Computed values

Compound; Symmetry; Case; Functional; Remark; Result
gallium antimonide; F-43m; 90° partial dislocation of Shockley type, Burgers vector 1/6⟨112⟩, line along ⟨110⟩, glide plane (111), core structure: glide set, with the single-period reconstruction, dipole array with cores 21 Å apart; r²SCAN; not checked against measurements; "lowest change in an atom's Voronoi volume from the bulk (at the Ga core) -5.7 %; highest change in an atom's Voronoi volume from the bulk (at the Ga core) 6.0 %"
amorphous InGaZnO4 with a low mass density of 5.53 g cm⁻³; -; "In atom (neighbours O at 2.09, 2.15, 2.16, 2.21, 2.24 and 2.42 Å; nearest metal Ga at 3.06 Å; 4.04 Å from the defect) at an O vacancy holding one H (charge 0; as H on metal; the missing O was bonded to 1 In and 2 Zn; nearest metals Zn at 1.3 Å, Zn at 2.1 Å, In at 2.1 Å, Ga at 3.1 Å and Zn at 3.7 Å)"; HSE06 on r2SCAN geometries; "a learned potential made the glass; it may ionize in a larger cell; this form is never the stable one in HSE06"; "net s spin on the atom (in its PAW sphere) 0.006 electrons; net p spin on the atom (in its PAW sphere) 0.001 electrons; net d spin on the atom (in its PAW sphere) 0.000 electrons"
an isolated pair of neutral Ne and Te atoms; -; lowest electronic state found, spin-unrestricted; scalar-relativistic r2SCAN; -; "expectation value of S² (1.1 Å apart) 0.00; expectation value of S² (1.2 Å apart) 0.00; expectation value of S² (1.3 Å apart) 0.00; expectation value of S² (1.4 Å apart) 0.00; expectation value of S² (1.5 Å apart) 0.00; expectation value of S² (1.6 Å apart) 0.00"
HZO; Pc; carbon–fluorine complex (C_O–F_O), polar orthorhombic polymorph, Hf/Zr ordered in alternate (001) layers, net charge -1, O sites with coordination shells [2 × Hf at 2.12–2.24 Å + 2 × Zr at 2.15–2.26 Å] and [2 × Zr at 2.03–2.16 Å + 1 × Hf at 2.13 Å]; r²SCAN; -; "Bader charge of Hf (one atom 1.8 Å from the defect's centre) 2.53 e; Bader charge of Zr (one atom 1.8 Å from the defect's centre) 2.47 e; Bader charge of O (one atom 2.5 Å from the defect's centre) -1.34 e; Bader charge of Zr (one atom 2.7 Å from the defect's centre) 2.51 e; Bader charge of O (mean over 2 atoms 2.7 Å from the defect's centre) -1.33 e; Bader charge of O (one atom 2.9 Å from the defect's centre) -1.33 e"
Ru(0001) (clean surface); -; "reaction [C6H17N2Si]* + CoCp(CO)2 → [C6H17N2Si]Co(C5H5)(CO)* + CO (CoCp(CO)2 = dicarbonyl(cyclopentadienyl)cobalt) at a full inhibitor layer of bis(dimethylamino)dimethylsilane (bound by SiMe2(NMe2)2 → SiC6H17N2* + ½ H2; 1.9 per nm²), simulation cell cross-section 1.57 nm²"; r2SCAN+rVV10; its electronic state is in doubt; "reacting Co-N distance at the transition state 2.20 Å; reacting Co-C distance at the transition state 2.35 Å"
amorphous In-Ga-Zn oxide (In:Ga:Zn = 1:2:1); -; "O atom (bonded to 1 In and 2 Ga; 3.83 Å from the defect) at an O vacancy holding one H (charge -1; as H on metal; the missing O was bonded to 2 In and 1 Ga; nearest metals Ga at 1.6 Å, In at 1.9 Å, In at 2.3 Å, In at 3.2 Å and Zn at 3.3 Å)"; LAK on r2SCAN geometries; "such values missed their lab check; a learned potential made the glass; metals trap two of the electrons, and in HSE06 such forms are almost never as stable as charge +1"; quadrupole coupling C_Q of ¹⁷O 5.53 MHz
gaseous CH3CH2CH2CH2CH3; -; -; PBE0-D3(BJ); -; "shortest C-H distance 1.090 Å; longest C-H distance 1.10 Å; C-C distance 1.52 Å"
molybdenum; Im-3m; hafnium replacing molybdenum at the 71-degree mixed (1/2)⟨111⟩ dislocation, b = 1/2⟨111⟩, line direction ⟨111⟩, slip plane (110), defect spacing of 8.1 Å along the line; GGA-PBEsol; -; "distance from Hf to its nearest atom (in the bulk) 2.76 Å; Löwdin charge of Hf (in the bulk) -0.17 e"
[Cu(C2H4NO2)(H2O)] in aqueous solution; -; "distorted T-shaped, singlet, ligand bound by 1 amine N and 1 carboxyl O; ligand, in any protonation state: glycinate"; ωB97M-V/SMD//B3LYP-D4 with no outer waters; -; "intrinsic atomic orbital charge on Cu 0.72 e; intrinsic atomic orbital charge on the glycinate ligand -0.82 e; intrinsic atomic orbital charge on the water ligand 0.10 e; intrinsic atomic orbital charge on the most positive H 0.442 e"
hydrogen-terminated silicon (100)-(2×1) with singly capped dimer atoms and 5.1 × 10¹⁴ cm⁻² of chlorine in place of hydrogen; -; recoil ejection of Cl from the surface, outermost Cl atom with 1 Cl-Si bond to the surface, recoil along the outward surface normal, 1.18 nm² cell, 0 K; HSE06 on r2SCAN geometries; the same calculation in r2SCAN missed its lab check on differences between elements' cohesive energies; frozen-atom removal energy (to take neutral Cl far away with every atom frozen) 4.09 eV
amorphous hydrogenated silicon-rich nitride (SiN:H) with 13 atomic percent hydrogen (simulation cell Si52N56H16); -; reaction Si-N + H2O → Si-OH + H-N of one molecule with one Si-N bond, at one 1.81 Å bond picked for a low product, with the attacked Si bonded to 1 H, 2 N and 1 Si, and the leaving N to 3 Si at angles of 107° and 133° to the bond, with the molecule beside it, before it reacts; r2SCAN+rVV10; the glass is a bond-switching model; "distance from the attacked Si to the leaving N 1.77 Å; distance from the attacked Si to the molecule's O 3.17 Å; distance from the molecule's O to the transferred H 0.97 Å; distance from the leaving N to the transferred H 3.84 Å"
gaseous Mg(NCO)2⁻; -; doublet, anion of: bis(isocyanato)magnesium; ωB97X-D3(BJ); -; "Hirshfeld charge on the Mg atom 0.21 e; Hirshfeld charge on each isocyanato ligand -0.60 e; Hirshfeld spin population on the Mg atom 0.89; Hirshfeld spin population on each isocyanato ligand 0.06"
InAg2Mg; Fm-3m; r²SCAN geometry; GGA-PBEsol; the lattice has imaginary phonons at 295 K in one or more functionals; mean Fermi velocity 14.0 ×10⁵ m/s
dissociative electron attachment to gas-phase ReOF2 yielding ReF2⁻ + O; -; -; PBE0-D3(BJ)//ωB97X-D3(BJ); not checked against measurements; thermochemical threshold energy at 0 K 4.84 eV
gaseous W(CO)4(N2); -; name: tetracarbonyl(dinitrogen)tungsten; r2SCAN-D4//ωB97X-D3(BJ); not checked against measurements; "vertical ionization energy 8.37 eV; adiabatic ionization energy 8.35 eV; vertical electron affinity 1.96 eV; adiabatic electron affinity 2.27 eV; anion vertical detachment energy 2.28 eV"
nitrided SiO2 on Si0.75Ge0.25(110) strained to Si; -; mean line of the regular Si atoms inside the amorphous SiO2 in a stack; PBEsol ΔSCF on HSE06 geometries; "one small model of the interface; the frozen core made Si's shifts 12% too large in test molecules; includes this model's interface dipole"; core-level Si 2p binding-energy shift (relative to the mean line inside the Si0.75Ge0.25) 3.66 eV
aluminum; Fm-3m; F-H complex (off-center substitutional F at the Al site, interstitial H), 108-atom host supercell, solutes separated by 2.56 Å, no host atom adjacent to both, 3 aluminum atoms around F and 3 around H; r²SCAN; -; shortest H-Al distance 1.83 Å
body-centered cubic niobium metal; -; -; r²SCAN; not checked against measurements; "share of the Fermi surface area (open sheets) 41 %; share of the Fermi surface area (closed hole pockets) 59 %"
dissociation of SiCl2I2* into SiClI2* and Cl* on Si-terminated hexagonal MoSi2(10-11); -; -; optB88-vdW//rev-vdW-DF2; "the same calculation in rev-vdW-DF2 missed its lab check; an earlier saddle may be higher"; "activation barrier from the adsorbed reactant 0.50 eV; energy of the transition state relative to the gas-phase reactant -0.26 eV"
a-GaZnO (Ga:Zn = 1:5); -; "Zn atom (bonded to 4 O; to 5 O without the defect; 2.72 Å from the defect) at an O vacancy (charge +2; the missing O was bonded to 4 Zn; nearest metals Zn at 1.9 Å, Zn at 2.4 Å, Zn at 2.7 Å, Zn at 2.8 Å and Ga at 3.1 Å)"; r²SCAN; "such values missed their lab check; a learned potential made the glass; includes a lasting rearrangement of the glass"; "quadrupole coupling C_Q of ⁶⁷Zn 19.8 MHz; field-gradient asymmetry η 0.40"
amorphous HfO2 with 6.7 F per nm²; -; ligand transfer F* + Zn(C2H5)2 → C2H5* + ZnF(C2H5), which hands C2H5 to a top Hf atom (originally bonded to 5 F and 1 O), 1.19 nm² cell; ωB97M-V//r2SCAN+rVV10; "r2SCAN+rVV10 missed its lab check on barriers; a higher saddle may lie on the way; one patch of a glass that a learned potential made; the barrier may be largely the molecule's release from another site; the surface is metastable, as it has a lower form"; "activation barrier (from the adsorbed state) 1.11 eV; transition-state energy (relative to the separated reactants) -0.04 eV; reverse barrier (from the adsorbed products) 0.20 eV; overall barrier (largest rise from any state to a later one, desorption included) 2.18 eV"
initial adduct of MoCl5 with Si(OH)(OSiH3)3 in their gas-phase reaction to form Mo(OSi(OSiH3)3)Cl4 and HCl; -; "doublet; second reactant: a molecular model of a lone silanol; surface modeled: silica"; PBE0-D3(BJ)//ωB97X-D3(BJ); not checked against measurements; enthalpy at 298 K relative to the separated reactants -70.4 kJ/mol
bare W(110); -; "reaction HfCp(NMe2)3 → C11H22HfN3* + H* (by C-H scission; HfCp(NMe2)3 = (cyclopentadienyl)tris(dimethylamido)hafnium) at a full inhibitor layer of acetylacetone (enol) (bound by Hacac → C5H7O2* + ½ H2; 2.7 per nm²), less one molecule per cell,, 1.48 nm² cell"; r2SCAN+rVV10; -; "reacting C-H distance at the transition state 1.46 Å; reacting H-W distance at the transition state 1.84 Å; reacting C-W distance at the transition state 2.33 Å"
Ir(111) with adsorbed C2; -; -; r2SCAN+rVV10//rev-vdW-DF2; the same calculation in rev-vdW-DF2 missed its lab check; formation energy (against CH4(g) and H2(g)) 3.87 eV
O in an interstitial site at the commensurate RuAl(110)/TiN(111) interface with N termination on the TiN side; -; one impurity atom per 1.64 nm², near-coincidence match of 13:21 surface cells, in-plane rotation 11.3°, misfit accommodated by straining TiN 1.7% and -1.2%; GGA-PBEsol; "not checked against measurements; an idealized interface, with no sites tried inside the TiN"; segregation energy from an interstitial site in bulk RuAl (negative if bound) (most stable site) -0.55 eV
interstitial oxygen at the Σ3 (112)[1-10] symmetric tilt GB in RhAl (CsCl structure type); -; most energetically favourable site, 1 impurity atom per 0.87 nm²; r²SCAN; -; "shortest O-Al distance from the solute 1.80 Å; shortest O-Rh distance from the solute 2.21 Å; Bader charge of the O solute -1.71 e; Voronoi volume of the O solute 9.3 Å³"
β-silicon nitride; P6_3/m; substitutional yttrium impurity at the silicon site, charge 0, spin 1/2, about Cs symmetry, nucleus: N with 3 Si at 1.75 to 1.78 Å, 2.84 Å from the atom with the most spin, mean of 2 alike; r2SCAN on HSE06 geometries; -; "quadrupole coupling eQVzz/h of ¹⁴N -1.25 MHz; net spin on the atom (in its Voronoi cell) 0.100 electrons"
clean C54-TiSi2(001); -; "C atom (bonded to 3 H and C; one of 2 alike) of intact adsorbed ZnEt2, surface concentration Γ = 0.64 nm⁻²"; r2SCAN on r2SCAN+rVV10 geometries; "the thin slab distorts; the surface is metastable, as it has a lower form"; "Bader charge of C (ground state) 0.02 e; Bader charge of C (with the core hole, counting its charge) -1.07 e; adsorbate's gain of Bader electrons with the core hole (which overstates the charge transfer) 0.42"
c-boron phosphide; -; substitutional chlorine impurity at the phosphorus site; r2SCAN with HSE06 band edges; -; zero phonon line (electron capture at charge +2) 1.27 eV
interstitial H in a stack of amorphous HfO2 between TiN(001) electrodes; -; 1.6 Å from the electrode's outer plane at interface 1, 8.6×10¹³ per cm²; LAK; "one site in one model; includes a wider rearrangement of the stack; not checked against measurements"; formation energy at the electrode's Fermi level (against H2 molecules) -0.82 eV
gas-phase reaction Zr(OMe)3(OEt) → Zr(OMe)2(OEt) + OMe; -; -; PBE0-D3(BJ); -; "Zr-O distance to the leaving ligand in the reactant 1.926 Å; total Wiberg-Mayer bond order to the leaving ligand 0.95; relaxed force constant of the bond that breaks 377 N/m; Bader charge on the leaving ligand in the reactant -0.66 e; electronic dissociation energy to unrelaxed fragments 494 kJ/mol"
amorphous Al2O3 with 7.2 OH groups/nm²; -; "O atom (bonded to H and C; donating an H bond to O) of intact adsorbed HCOOH, surface concentration Γ = 0.90 nm⁻²"; r2SCAN ΔSCF on r2SCAN+rVV10 geometries; "not checked against measurements; one small patch, and a learned potential made the glass; the surface is metastable, as it has a lower form; at best metastable, as a reacted form is lower; less sure, as electrons probably drifted into a level that the hole pulls down"; "core-level O 1s binding-energy shift (relative to O bonded to H and C in gaseous HCOOH) -1.13 eV; final-state (screening) part of the O 1s shift (relative to O bonded to H and C in gaseous HCOOH) -1.44 eV"